{"formula": "bare (110)-oriented tantalum surface", "case": "surface Ta atom (bonded to 10 Ta, and to F of the adsorbate; 0.1 Å above the adsorbate-free surface's top heavy atom; one of 4 alike) beside reacted XeF2 (split into Xe (with no bond to the surface) and 2 × F (on Ta)), coverage = 0.81/nm2", "xc": "RPBE ΔSCF on r2SCAN+rVV10 geometries", "remark": "its lab check passed, but had no case like this; other products may be lower", "Ta 4f7/2 core-level binding energy (CLBE, Fermi-level reference, aligned to one measured peak) [eV]": 22.16, "Ta 4f7/2 binding energy shift relative to the substrate peak [eV]": 0.59}
{"formula": "clean c-TaN(100) with a distorted structure", "case": "surface Ta atom (bonded to 5 N and H, and to C of the adsorbate; 0.6 Å below the adsorbate-free surface's top heavy atom; one of 2 alike) beside intact adsorbed AlEt3, coverage = 0.65/nm2", "xc": "PBEsol ΔSCF on r2SCAN+rVV10 geometries", "remark": "its lab check passed, but had no case like this; the thin slab distorts; the surface is metastable, as it has a lower form; the slab is probably too thin, so it may be 0.4 eV off; its calibration, in a metal, may not carry over", "Ta 4f7/2 core-level binding energy (CLBE, Fermi-level reference, aligned to one measured peak) [eV]": 23.72}
{"formula": "hydroxyl-covered wurtzite-type ZnO(0001) bearing 5.6 bridge-bonded OH groups per square nanometer", "case": "Ta atom (in Cl4Ta; bonded to 4 Cl, and to 2 O of the surface) of reacted TaCl5 (split into Cl4Ta (on O and Zn) and Cl (on Zn)), coverage = 0.92/nm2", "xc": "PBEsol ΔSCF on r2SCAN+rVV10 geometries", "remark": "its lab check passed, but had no case like this; the slab has an unscreened polarization field; the slab's own field lowers the top's lines by roughly 0.2 eV against the substrate's; its calibration, in a metal, may not carry over; other products may be lower; less sure, as electrons probably drifted into a level that the hole pulls down; less sure for a transition metal in a compound", "Ta 4f7/2 binding energy (referenced to the vacuum level of the adsorbate-free surface, calibrated to one measured line) [eV]": 29.01}